MoTe₂(001) [P2₁/m]/AlN(0001)A [P6₃mc] junction; r2SCAN+rVV10 (remark: this method failed a lab check: work of separation); work of separation: 1.06 J/m²
BaSiO₃(001) [P2₁2₁2₁]/InP(110) [F4̄3m] junction; r2SCAN+rVV10; work of separation: 0.461 J/m²; shortest distance across: 2.18 Å; interface dipole: -1.65 eV
Fm-3m Rb2O(111) on P63/mmc Na3P(0001), fit 2; r2SCAN+rVV10 with HSE06 band edges; valence offset (film less substrate): -0.983 eV; conduction offset (film less substrate): 0.605 eV
Mn2Ga5 [P4/mbm], (310) surface; r2SCAN meta-GGA; surface energy: 0.99 J/m²
Ca2Pt5Be4 [Fmmm]; r2SCAN+rVV10; work of adhesion to Cu(111) by r2SCAN+rVV10: 3.03 J/m²; wetting ratio with Cu(111) by r2SCAN+rVV10: 0.81
Ta₂Te₃(201̄) [C2/m]/NaErS₂(0001) [R3̄m] junction; r2SCAN+rVV10; shortest distance across: 3.12 Å; interface dipole: 1.42 eV
monolayer MoSe₂ stacked on monolayer PtSTe; r2SCAN+rVV10 with HSE06 band edges (remark: this method failed a lab check: barrier for holes); hole barrier from the lower sheet into the upper: 0.597 eV
KF(100) [Fm3̄m]/Ba₂ZrO₄(001) [I4/mmm] junction; r2SCAN+rVV10; work of separation: 0.384 J/m²; shortest distance across: 2.68 Å; interface dipole: -0.513 eV